| crystal | symmetry | case | functional | result |
|---|---|---|---|---|
| MgSb4O8 | P-1, no. 2 | cell parameters taken from MgBi4O8 | DFT-r2SCAN | conduction-band effective mass 0.96 m_e |
| Ga2CrTeO8 | Cmmm, no. 65 | (001) plane strained biaxially by +1.2% | DFT-PBEsol | density of states N(E) averaged over approximately E_F ± 0.4 eV 0.188 states/eV per atom; spin polarization near the Fermi level 89.65 %; largest on-site spin moment 1.962 μ_B; mean in-plane stress σ_∥ (positive = tensile) 4.008 GPa |